First-principles data

We ran HSE06 on a S(O) center in α-quartz silicon(IV) oxide (charge +1, spin 1/2, about C1 symmetry, nucleus: O with 2 Si at 1.62 Å, 3.11 Å from the atom with the most spin) and found that its ¹⁷O A_iso is -9.13 MHz, its ¹⁷O dipolar hyperfine coupling T (A∥ = a_iso + 2T) is -3.38 MHz, its e²qQ/h for ¹⁷O is -5.31 MHz, its η_EFG is 0.31, its net unpaired spin inside the atomic Voronoi polyhedron is 0.022 electrons and its s contribution to the site's PAW-sphere spin magnetisation is 0.001 electrons. We ran r2SCAN on a H(O) center in monoclinic hafnium(IV) oxide (4e site, 3 Hf + 1 O neighbors, mean distance 2.19 Å) and found that its unpaired-electron count n_unp at a net charge of +1 is 0.0, its unpaired-electron count n_unp at a net charge of 0 is 1 and its unpaired-electron count n_unp at a net charge of -1 is 0.0.